First-principles data

C2H6Cl5TaTe [Cmc21], at 2 GPa; rVV10 (remark: doubtful); m_e* 3.24 m0
C₆H₁₂N₂O₈ [P1̄]; HISS; m_e* 5.18 m0
ZrNb₂Ti₃Ge₂Si [Amm2]; MACE-MPA-0 (machine-learned potential); volume 17 Å³ per atom
Ca3Cu2O4Cl2 [I4/mmm], -1% biaxial strain in the (100) plane; rev-vdW-DF2; electronic density of states near the Fermi level (within about 0.4 eV) 0.144 states/eV per atom
TaNbS [P4mm]; rVV10; volume 18 Å³ per atom
Y₂ZrC₃ (yttrium zirconium carbide) [P3̄m1]; optB86b-vdW; electronic density of states near the Fermi level (within about 0.2 eV) 0.626 states/eV per atom
CaZrTi₂O₇ (calcium zirconium titanium oxide) [C2]; optB86b-vdW (remark: doubtful); m_e* 2.74 m0
B6P3NSb2 [P3m1]; LAK; volume 13 Å³ per atom
CaCdAs (calcium cadmium arsenide) [C2/m]; SevenNet-l3i5+D3(BJ) (machine-learned potential); bulk modulus 48 GPa
Sc₄SnSe₃ (scandium tin selenide) [Cmmm]; PET-OMat-S (machine-learned potential) (remark: without LO-TO splitting); highest phonon wavenumber at q = 0 (without LO–TO splitting) 247 cm-1
Ca-Rh-Zn compound Ca₂Rh₃Zn [R3̄m]; HSE; computed energy gap 0.0 eV
MgHg2Hf3Ti3Ag3 [Cmm2], -0.5% uniaxial strain along [010]; GGA-PBEsol; volume 19 Å³ per atom